Within r²SCAN+rVV10, (2,4-dimethylpentadienyl)(ethylcyclopentadienyl)ruthenium adsorbed on clean (111) surface of platinum (simulation cell cross-section 1.07 nm²) (remark: its electronic state is in doubt; the adsorbed molecule has a nearly broken bond) is found to have a shortest distance from the molecule's Ru to the surface's Pt of 2.54 Å, a shortest distance from the molecule's C to the surface's Pt of 2.08 Å, an elongation of the molecule's most stretched Ru-C bond on adsorption of 93 % and a net Bader charge of the adsorbed molecule of 0.44 e.